CaSnSe2 in #166
functional: PBEsol
remark: doubtful
ε_∞ (isotropic average): 10.02
average lattice thermal conductivity at 300 K: 2.395 W/m·K
κ_L perpendicular to c at 300 K: 2.288 W/m·K
c-axis lattice thermal conductivity at 300 K: 2.611 W/m·K
isotropic average of the lattice thermal conductivity tensor at 300 K in the absence of isotopic disorder: 2.431 W/m·K
orientationally averaged refractive index in the long-wavelength limit: 3.166

AgAlGeSe4 in #82
functional: r2SCAN+D3(BJ)
ε_∞ (isotropic average): 6.977
orientationally averaged refractive index in the long-wavelength limit: 2.641

ScTlSnBr6 in #149, uniaxial strain ∥ [1-100]: +1.5%
functional: r2SCAN
ε_∞ (isotropic average): 4.139
orientationally averaged refractive index in the long-wavelength limit: 2.034

Rb2TiCl2I4 in C2/m
functional: r2SCAN
remark: doubtful
ε_∞ (isotropic average): 4.460
orientationally averaged refractive index in the long-wavelength limit: 2.112